Formula	Symmetry	Case	Functional	Remark	Result
Ta2ScLuO8	#5	-3% biaxial strain in the (001) plane	MACE-MPA-0 (machine-learned potential)	-	E_strain 16.84 meV atom⁻¹; average of the two in-plane principal stresses (tension taken as positive) -8.046 GPa
Janus SnSSe	P3m1	+3.6% uniaxial strain along [11-20], other dimensions held	PET-MAD-S 1.6+D3(BJ) (machine-learned potential)	-	E_strain 10.56 meV atom⁻¹; stress along the uniaxial loading direction (positive for tension) 3.644 GPa
AlGa3In2Sb6	#156	+1% biaxial strain in the (0001) plane, other dimensions held	PET-MAD-S 1.6 (machine-learned potential)	-	E_strain 2.202 meV atom⁻¹; average of the two in-plane principal stresses (tension taken as positive) 1.108 GPa
ordered CoGe1.75Si0.25	#5	-0.75% uniaxial strain along [100]	PET-OMat-S (machine-learned potential)	-	E_strain 0.416 meV atom⁻¹; stress along the uniaxial loading direction (positive for tension) -1.244 GPa
L10 CuAu	-	-1% biaxial strain in the (001) plane	EAM (force field)	doubtful: it relaxed to a cell whose proportions differ from the given one's by over 8%	E_strain 0.611 meV atom⁻¹; average of the two in-plane principal stresses (tension taken as positive) -0.722 GPa
rocksalt thallous bromide	#225	+2.4% uniaxial strain along [001]	PET-OMAD-S (machine-learned potential)	-	E_strain 2.654 meV atom⁻¹; stress along the uniaxial loading direction (positive for tension) 0.940 GPa
CoRh2CuAl8	Cmmm	-2% biaxial strain in the (100) plane	CHGNet 0.3.0 (machine-learned potential)	-	E_strain 5.198 meV atom⁻¹; average of the two in-plane principal stresses (tension taken as positive) -2.443 GPa
Sn2TiS4Se2	#156	+2.25% shear strain between [1-100] and [0001]	rev-vdW-DF2	-	E_strain 0.333 meV atom⁻¹; shear stress τ 0.230 GPa
Mn2STe	R3m	+2.25% shear strain between [0001] and [11-20]	SevenNet-l3i5 (machine-learned potential)	-	E_strain 0.453 meV atom⁻¹; shear stress τ 0.244 GPa
Mn4CdS5	#166	+1.5% biaxial strain in the (0001) plane, other dimensions held	MACE-MPA-0 (machine-learned potential)	-	E_strain 2.851 meV atom⁻¹; average of the two in-plane principal stresses (tension taken as positive) 1.697 GPa
CoTi	#221	-4.5% biaxial strain in the (001) plane	MEAM (force field)	-	E_strain 40.82 meV atom⁻¹; average of the two in-plane principal stresses (tension taken as positive) -8.047 GPa
Cs2AgSbBr6 double perovskite	Fm-3m	-3% biaxial strain in the (001) plane	PET-OMat-S (machine-learned potential)	-	E_strain 7.586 meV atom⁻¹; average of the two in-plane principal stresses (tension taken as positive) -1.263 GPa
ordered Si0.5Ge0.5	#8	-0.8% uniaxial strain along [010]	Tersoff (force field)	-	E_strain 0.603 meV atom⁻¹; stress along the uniaxial loading direction (positive for tension) -1.134 GPa
ZrVC2	P4/mmm	+3% biaxial strain in the (001) plane, other dimensions held	PET-OMat-S (machine-learned potential)	-	E_strain 33.59 meV atom⁻¹; average of the two in-plane principal stresses (tension taken as positive) 14.86 GPa
PtNa2O2	#71	+0.5% uniaxial strain along [001]	GGA-PBE	-	E_strain 0.074 meV atom⁻¹; stress along the uniaxial loading direction (positive for tension) 0.474 GPa
ZrHfCo4Si4	#12	-1% biaxial strain in the (010) plane	MACE-MPA-0 (machine-learned potential)	-	E_strain 3.043 meV atom⁻¹; average of the two in-plane principal stresses (tension taken as positive) -3.683 GPa
Zr2N2O	P21/m	-1.5% biaxial strain in the (001) plane	PET-MAD-S 1.6 (machine-learned potential)	-	E_strain 7.595 meV atom⁻¹; average of the two in-plane principal stresses (tension taken as positive) -6.450 GPa
Ni6PtFe	#123	+1.2% shear strain between [110] and [001]	EAM (force field)	-	E_strain 0.585 meV atom⁻¹; shear stress τ 1.396 GPa
ordered WS0.75Se1.25	#8	+3% uniaxial strain along [010]	PBE+D3(BJ)	-	E_strain 9.980 meV atom⁻¹; stress along the uniaxial loading direction (positive for tension) 5.570 GPa
AlGaIn2O6	#8	+2.25% shear strain between [100] and [010]	MACE-MPA-0 (machine-learned potential)	-	E_strain 1.214 meV atom⁻¹; shear stress τ 1.379 GPa
ordered InP0.25As0.75	#215	+1.6% uniaxial strain along [111], other dimensions held	PET-OMAD-S (machine-learned potential)	-	E_strain 2.270 meV atom⁻¹; stress along the uniaxial loading direction (positive for tension) 1.630 GPa
ordered Hf0.5Zr0.5O2	#88	+1.5% biaxial strain in the (001) plane	GGA-PBE	-	E_strain 8.487 meV atom⁻¹; average of the two in-plane principal stresses (tension taken as positive) 7.760 GPa
Sr2SbVO6	Pm	+2% uniaxial strain along [100], other dimensions held	SevenNet-l3i5 (machine-learned potential)	-	E_strain 2.683 meV atom⁻¹; stress along the uniaxial loading direction (positive for tension) 2.594 GPa
Hg5CdTe6	#157	+2.25% shear strain between [1-100] and [0001]	GGA-PBEsol	-	E_strain 0.591 meV atom⁻¹; shear stress τ 0.245 GPa
LaYO3	P3m1	+1.2% uniaxial strain along [1-100]	LDA	-	E_strain 0.420 meV atom⁻¹; stress along the uniaxial loading direction (positive for tension) 0.736 GPa
TiNbMoSi6	P2	+2.25% biaxial strain in the (001) plane, other dimensions held	MACE-MPA-0 (machine-learned potential)	-	E_strain 23.62 meV atom⁻¹; average of the two in-plane principal stresses (tension taken as positive) 11.11 GPa
NiPt3GeSi3	#6	-1.6% biaxial strain in the (001) plane	MACE-MPA-0 (machine-learned potential)	-	E_strain 5.613 meV atom⁻¹; average of the two in-plane principal stresses (tension taken as positive) -3.832 GPa
CoRh	#187	+2.4% biaxial strain in the (10-10) plane, other dimensions held	SevenNet-l3i5 (machine-learned potential)	-	E_strain 17.02 meV atom⁻¹; average of the two in-plane principal stresses (tension taken as positive) 8.300 GPa
t-lanthanum orthoniobate	-	+4.5% shear strain between [110] and [001]	GGA-PBE	-	E_strain 3.061 meV atom⁻¹; shear stress τ 1.494 GPa
Ga6PAs2Sb3	#6	+1.5% uniaxial strain along [001], other dimensions held	PET-MAD-S 1.6 (machine-learned potential)	-	E_strain 2.019 meV atom⁻¹; stress along the uniaxial loading direction (positive for tension) 1.680 GPa
alpha-LiH2N	#82	+2.25% shear strain between [001] and [110]	GGA-PBEsol	-	E_strain 0.170 meV atom⁻¹; shear stress τ 0.326 GPa
MnCo4Ni3	P-4m2	+1.6% biaxial strain in the (100) plane	PET-OMat-S (machine-learned potential)	-	E_strain 3.052 meV atom⁻¹; average of the two in-plane principal stresses (tension taken as positive) 2.603 GPa